{"formula": "InAlGa2P4", "sg": "Cm", "xc": "GFN1-xTB (tight binding)", "energy of mixing from InGa3P4 and InAl3P4 in the Cm structure [meV/atom]": -31.72}